| crystal | space group | system | theory | remark | result |
|---|---|---|---|---|---|
| tetragonal TaCo₂B₂ | I4/mmm | -1.5% (110) biaxial strain | SevenNet-l3i5 (machine-learned potential) | - | strain energy per atom 7.140 meV per atom; average in-plane normal stress (+ tensile, − compressive) -7.938 GPa |
| tetragonal TiPt₆Pd | P4/mmm | -2% (001) biaxial strain | MACE-MPA-0 (machine-learned potential) | - | strain energy per atom 9.969 meV per atom; average in-plane normal stress (+ tensile, − compressive) -5.468 GPa |
| hexagonal K₂SeS | P6₃mc | +4.5% (0001) biaxial strain | LDA | - | strain energy per atom 18.48 meV per atom; average in-plane normal stress (+ tensile, − compressive) 2.170 GPa |
| tetragonal Mg₃Cu₂In | P4/mmm | +0.75% (001) biaxial strain | r²SCAN | doubtful: the k-mesh, or the interpolation on it, may be too coarse | strain energy per atom 1.025 meV per atom; average in-plane normal stress (+ tensile, − compressive) 0.674 GPa |
| Ga4N3As | P3m1 | -1.5% biaxial strain in the (10-10) plane | GFN1-xTB (tight binding) | - | strain energy per atom 3.252 meV per atom; average in-plane normal stress (+ tensile, − compressive) -2.327 GPa |
| MnGaGe | P4/nmm | -1.6% uniaxial strain along [100] | BEEF-vdW | doubtful | strain energy per atom 1.241 meV per atom; tension-positive uniaxial stress -1.490 GPa |
| orthorhombic K₂TaNbO₆ | Imm2 | +1% (010) biaxial strain | PBEsol | - | strain energy per atom 2.070 meV per atom; average in-plane normal stress (+ tensile, − compressive) 2.542 GPa |
| rocksaline MgMoN₂ | - | -1% uniaxial deformation along [0001] | r2SCAN+SOC | - | strain energy per atom 1.625 meV per atom; tension-positive uniaxial stress -5.417 GPa |
| delafossite ScCuO₂ | R3̄m | +0.5% (112̄0) biaxial strain | rigid-ion Morse (force field) | - | strain energy per atom 0.790 meV per atom; average in-plane normal stress (+ tensile, − compressive) 1.967 GPa |
| trigonal SnGe₁₂Si₃ | P3m1 | -1.5% (0001) biaxial strain | r²SCAN | - | strain energy per atom 5.642 meV per atom; average in-plane normal stress (+ tensile, − compressive) -2.671 GPa |
| rock-salt InN | - | +6.75% shear, axes [110] and [001] | MACE-MPA-0 (machine-learned potential) | - | strain energy per atom 19.67 meV per atom; shear stress 7.243 GPa |
| MgGa2HfO6 | R3 | +2.4% uniaxial strain along [11-20], other dimensions held | PBEsol | - | strain energy per atom 5.787 meV per atom; tension-positive uniaxial stress 7.210 GPa |
| 10H-SiC | P3m1 | -0.5% uniaxial deformation along [0001] | GFN1-xTB (tight binding) | - | strain energy per atom 0.379 meV per atom; tension-positive uniaxial stress -2.156 GPa |
| tetragonal Li₂LaAlO₄ | I4̄2m | +2.4% (110) biaxial strain | PBEsol | - | strain energy per atom 6.252 meV per atom; average in-plane normal stress (+ tensile, − compressive) 3.587 GPa |
| rhombohedral InGaZnO₄ | R3m | +0.75% uniaxial deformation along [11̄00] | PET-OMat-S (machine-learned potential) | - | strain energy per atom 0.308 meV per atom; tension-positive uniaxial stress 1.107 GPa |
| orthorhombic Au₃In | Pmmn | -2% uniaxial deformation along [001] | r²SCAN | doubtful: the k-mesh, or the interpolation on it, may be too coarse | strain energy per atom 1.876 meV per atom; tension-positive uniaxial stress -1.188 GPa |
| monoclinic In₂ZrF₆ | C2/m | ε = +2% along [100], all other strain components zero | PET-MAD-S 1.6 (machine-learned potential) | - | strain energy per atom 0.967 meV per atom; tension-positive uniaxial stress 0.762 GPa |
| cubic AlB₃N₄ | P4̄3m | -3% uniaxial deformation along [111] | LDA | - | strain energy per atom 14.29 meV per atom; tension-positive uniaxial stress -22.10 GPa |
| trigonal Ga₃AlAsSb₃ | P3m1 | -1% uniaxial deformation along [112̄0] | HSE06 | - | strain energy per atom 0.795 meV per atom; tension-positive uniaxial stress -0.941 GPa |
| rhombohedral Pb₂SeTe | R3̄m | -1.5% (0001) biaxial strain | PBEsol | - | strain energy per atom 2.989 meV per atom; average in-plane normal stress (+ tensile, − compressive) -1.048 GPa |
| MoPd4 | I4/m | +1% biaxial strain in the (001) plane | SevenNet-l3i5 (machine-learned potential) | - | strain energy per atom 0.904 meV per atom; average in-plane normal stress (+ tensile, − compressive) 0.938 GPa |
| PdTeO3 | P21/m | +0.5% biaxial strain in the (001) plane | r2SCAN+rVV10 | - | strain energy per atom 0.110 meV per atom; average in-plane normal stress (+ tensile, − compressive) 0.238 GPa |
| Pb2Cd2SSe3 | Pm | +1.2% shear strain between [001] and [010] | rev-vdW-DF2 | - | strain energy per atom 0.265 meV per atom; shear stress 0.271 GPa |
| In4N2PSb | P3m1 | -3% biaxial strain in the (0001) plane, other dimensions held | r²SCAN | doubtful | strain energy per atom 21.50 meV per atom |
| trigonal Al₃NPAs | P3m1 | +1% (112̄0) biaxial strain | PET-OMAD-S (machine-learned potential) | - | strain energy per atom 1.712 meV per atom; average in-plane normal stress (+ tensile, − compressive) 1.518 GPa |
| CsAgMgTe2 | I-4m2 | -1.5% uniaxial strain along [100] | PET-OMat-S (machine-learned potential) | - | strain energy per atom 1.031 meV per atom; tension-positive uniaxial stress -0.623 GPa |
| trigonal CsPbTlCl₆ | P312 | +1% (112̄0) biaxial strain | r²SCAN | - | strain energy per atom 0.194 meV per atom; average in-plane normal stress (+ tensile, − compressive) 0.084 GPa |
| Sc2InGaN4 | Cmmm | +3.6% biaxial strain in the (100) plane | r²SCAN | - | strain energy per atom 38.32 meV per atom; average in-plane normal stress (+ tensile, − compressive) 14.51 GPa |
| tetragonal Ba₂SeH₂ | I4/mmm | +1% (100) biaxial strain | PBEsol | - | strain energy per atom 1.206 meV per atom; average in-plane normal stress (+ tensile, − compressive) 0.825 GPa |
| tetragonal BaRh₂GaAs | I4mm | (100) in-plane biaxial strain of +1%, no out-of-plane cell relaxation | SevenNet-0 (machine-learned potential) | - | strain energy per atom 1.514 meV per atom; average in-plane normal stress (+ tensile, − compressive) 1.093 GPa |
| ZrSHCl | R3m | -1.2% uniaxial strain along [1-100] | rVV10 | - | strain energy per atom 1.183 meV per atom; tension-positive uniaxial stress -1.839 GPa |
| trigonal K₄SeSO₆ | P3m1 | -2% (0001) biaxial strain | r²SCAN | - | strain energy per atom 2.963 meV per atom; average in-plane normal stress (+ tensile, − compressive) -1.295 GPa |